DFT results

F-43m BN(110) on Fm-3m Pd(100) by r²SCAN+rVV10 (remark: this method missed its lab check) → static dielectric constant κ of the film's parent bulk crystal perpendicular to the interface 6.94, high-frequency relative permittivity ε_∞ of the film's bulk crystal along the interface normal 4.47
cubic ZrO2(111) (distorted by relaxation)/hexagonal Ru(0001) junction by r²SCAN+rVV10 (remark: this method missed its lab check) → static dielectric constant κ of the film's parent bulk crystal perpendicular to the interface 37.8, high-frequency relative permittivity ε_∞ of the film's bulk crystal along the interface normal 5.33
tetragonal LaOBr(001)/cubic Rh(100) junction by r²SCAN+rVV10 (remark: this method missed its lab check) → static dielectric constant κ of the film's parent bulk crystal perpendicular to the interface 11.1, high-frequency relative permittivity ε_∞ of the film's bulk crystal along the interface normal 4.27
SiO2(001) [I-42d] (distorted by relaxation)/cubic NbN(100) junction by r²SCAN+rVV10 (remark: this method missed its lab check) → static dielectric constant κ of the film's parent bulk crystal perpendicular to the interface 4.02, high-frequency relative permittivity ε_∞ of the film's bulk crystal along the interface normal 2.21
P42/mnm TiO2(100) on P42/mnm RuO2(100) by r²SCAN+rVV10 (remark: this method missed its lab check) → static dielectric constant κ of the film's parent bulk crystal perpendicular to the interface 311, high-frequency relative permittivity ε_∞ of the film's bulk crystal along the interface normal 6.61
orthorhombic ZrO2(110)/cubic Au(110) junction by r²SCAN+rVV10 (remark: this method missed its lab check) → static dielectric constant κ of the film's parent bulk crystal perpendicular to the interface 24.4, high-frequency relative permittivity ε_∞ of the film's bulk crystal along the interface normal 5.11
cubic CaF2(110)/cubic Pt(110) junction by r²SCAN+rVV10 (remark: this method missed its lab check) → static dielectric constant κ of the film's parent bulk crystal perpendicular to the interface 7.05, high-frequency relative permittivity ε_∞ of the film's bulk crystal along the interface normal 2.20
cubic BaZrO3(100)/tetragonal RuO2(100) junction by r²SCAN+rVV10 (remark: this method missed its lab check) → static dielectric constant κ of the film's parent bulk crystal perpendicular to the interface 50.1, high-frequency relative permittivity ε_∞ of the film's bulk crystal along the interface normal 4.51
cubic ZrO2(111) (distorted by relaxation)/cubic Ir(111) junction by r²SCAN+rVV10 (remark: this method missed its lab check) → static dielectric constant κ of the film's parent bulk crystal perpendicular to the interface 37.8, high-frequency relative permittivity ε_∞ of the film's bulk crystal along the interface normal 5.33
trigonal SiO2(10-10)/cubic Mo(110) junction by r²SCAN+rVV10 (remark: this method missed its lab check) → static dielectric constant κ of the film's parent bulk crystal perpendicular to the interface 4.51, high-frequency relative permittivity ε_∞ of the film's bulk crystal along the interface normal 2.43
trigonal La2O3(0001)/cubic NiAl(111) junction by r²SCAN+rVV10 (remark: this method missed its lab check) → static dielectric constant κ of the film's parent bulk crystal perpendicular to the interface 24.9, high-frequency relative permittivity ε_∞ of the film's bulk crystal along the interface normal 4.42
tetragonal HfO2(101)/cubic Pd(111) junction by r²SCAN+rVV10 (remark: this method missed its lab check) → static dielectric constant κ of the film's parent bulk crystal perpendicular to the interface 66.3, high-frequency relative permittivity ε_∞ of the film's bulk crystal along the interface normal 4.78